1. gaseous PMe2(SiH3): PBE0-D3(BJ) total dipole moment 1.33 D, HOMO energy, E_HOMO -6.58 eV, computed HOMO/LUMO gap, ΔEH-L 6.34 eV, zero-point vibrational energy (ZPVE) 263.7 kJ mol⁻¹, entropy at 298 K and standard pressure 349 J/(mol K), strongest IR band position (harmonic) 877 1/cm
2. Mg + Sn system (two neutral atoms in free space), lowest-lying state found, taken as positive with the positive pole at Sn: scalar-relativistic r2SCAN dipole moment function μ(R) at R = 1.8 Å -1.67 D, dipole moment function μ(R) at R = 2 Å -2.16 D, dipole moment function μ(R) at R = 2.2 Å -2.54 D, dipole moment function μ(R) at R = 2.4 Å -2.81 D